DFT results

L12 Pt3Ni [No. 221], neutral oxygen interstitial, simulation box of 32 atoms; r²SCAN; electronic density of states near the Fermi level (within about 0.4 eV) 1.100 states/eV per atom; spin polarization near the Fermi level -36.34 %; largest on-site spin moment 1.123 Bohr magnetons
GaInPSb [No. 160]; PBE; electronic density of states near the Fermi level (within about 0.4 eV) 0.156 states/eV per atom
SrMg2Ag [P4/mmm]; PBEsol; electronic density of states near the Fermi level (within about 0.4 eV) 0.577 states/eV per atom
Ti5WC6 [No. 2], chlorine-for-carbon substitution (next to 4 Ti and 2 W), sublattice concentration 1/18; LDA; electronic density of states near the Fermi level (within about 0.4 eV) 0.270 states/eV per atom